DFT results

When lithium chloride (LiCl) (P63/mmc) is calculated with r2SCAN+D3(BJ)-ATM, the low-frequency dielectric constant is 14. As measured, LiCl (Fm-3m) has a static permittivity of 11.9.

When ordered Cd0.25Zn0.75Te (P-4m2) (+1.6% biaxial strain in the (001) plane) is calculated with r²SCAN, the low-frequency dielectric constant is 11.

We ran GGA-PBEsol on AgGaS3Zn (Cm) (remark: doubtful) and found that its low-frequency dielectric constant is 10.

When tristrontium aluminate (Sr3Al2O6) (I4/mmm) is calculated with GGA-PBEsol, the low-frequency dielectric constant is 13.

When Na3S2Se2Ta (Fmm2) is calculated with r²SCAN, the low-frequency dielectric constant is 6.

We ran GGA-PBEsol on Ga5In2P7 (I-4m2) (remark: doubtful) and found that its low-frequency dielectric constant is 13.

We ran r²SCAN on O9Sr3Y4 (R3) and found that its low-frequency dielectric constant is 16.

We ran GGA-PBEsol on In2Si2O7 (P21/c) and found that its low-frequency dielectric constant is 10.

We ran GGA-PBEsol on MgO16W4Zn3 (P2) and found that its low-frequency dielectric constant is 18.

We ran GGA-PBEsol on Li2S2SeSi (Cc) and found that its low-frequency dielectric constant is 7.

We ran GGA-PBEsol on calcium hexafluoroplumbate (CaPbF6) (Fm-3m) (at 4 GPa) and found that its low-frequency dielectric constant is 6.

We ran r²SCAN on Fr2I2K2O (I4/mmm) and found that its low-frequency dielectric constant is 7.

We ran r2SCAN+D3(BJ) on GeMgO8P2 (C2/m) (-1% uniaxial strain along [001]) and found that its low-frequency dielectric constant is 8.

When HfIrLiSn (F-43m) is calculated with GGA-PBEsol, the low-frequency dielectric constant is 26.

When Bi2O4Sr (C2/m) is calculated with GGA-PBEsol, the low-frequency dielectric constant is 27.

We ran GGA-PBEsol on AlCuInLiTe4 (I-4) (+3% uniaxial strain along [110], other dimensions held) (remark: doubtful) and found that its low-frequency dielectric constant is 12.

When Br3ClF4KRb3 (Amm2) is calculated with GGA-PBEsol, the low-frequency dielectric constant is 9.

We ran r²SCAN on MgS4SeZn4 (R3m) (+3% biaxial strain in the (0001) plane) and found that its low-frequency dielectric constant is 9.

We ran r²SCAN on 2H delafossite silver aluminate (-0.75% biaxial strain in the (11-20) plane) and found that its low-frequency dielectric constant is 10.

When MgP2Sr2 (Cmc21) is calculated with GGA-PBEsol, the low-frequency dielectric constant is 15.

When cubic barium zirconate is calculated with DFT-LDA, the low-frequency dielectric constant is 69. Experimentally, BaZrO3 (Pm-3m) has a static permittivity of 43 (ceramic, at 1 MHz).

We ran GGA-PBEsol on ILi2O6Y (R-3) (at 4 GPa) and found that its low-frequency dielectric constant is 13.

We ran GGA-PBEsol on B2CSe (I-42d) (remark: doubtful) and found that its low-frequency dielectric constant is 10.

When KGaSe2 (C2/c) (+2.4% biaxial strain in the (001) plane, other dimensions held) is calculated with GGA-PBEsol, the low-frequency dielectric constant is 9.

When O5PTa (P4/nmm) is calculated with r²SCAN, the low-frequency dielectric constant is 12.

When C (Fd-3m) (+1.2% uniaxial strain along [111]) is calculated with GGA-PBEsol, the low-frequency dielectric constant is 6. Measurements on unstrained C (diamond, Fd-3m) find a static permittivity of 5.5 (298 K).

We ran r2SCAN+D3(BJ)-ATM on Al3GaIn2P6 (P31m) and found that its low-frequency dielectric constant is 11.

We ran GGA-PBEsol on tetragonal yttrium niobate (+1.5% uniaxial strain along [001], other dimensions held) and found that its low-frequency dielectric constant is 20.

When BeSeTe3Zn3 (Amm2) is calculated with GGA-PBEsol (remark: doubtful), the low-frequency dielectric constant is 11.

We ran GGA-PBEsol on ordered Mg0.2Zn0.8Se (I-4m2) and found that its low-frequency dielectric constant is 10.

When InLuRb2S4 (P2/m) is calculated with r²SCAN, the low-frequency dielectric constant is 12.

We ran r²SCAN on AuBr3Rb4 (Cmmm) and found that its low-frequency dielectric constant is 5.